Computed values

bare ruthenium(0001), reaction HfCp(NMe2)3 → C11H22HfN3* + H* (by C-H scission; HfCp(NMe2)3 = (cyclopentadienyl)tris(dimethylamido)hafnium) at a full inhibitor layer of methanethiol (bound by MeSH → CH3S* + ½ H2; 6.3 per nm²), less one molecule per cell,, 1.57 nm² cell by r²SCAN+rVV10 (remark: the inhibitors move aside, over an unknown barrier) → QTAIM charge of the reacting Ru atom at the transition state 0.06 e, QTAIM charge of the reacting C atom at the transition state 0.42 e, QTAIM charge of the reacting H atom at the transition state -0.16 e